1. Zr2InC MAX phase: SCAN elastic modulus C33 234 GPa, elastic modulus C44 79.1 GPa, elastic modulus C66 99.6 GPa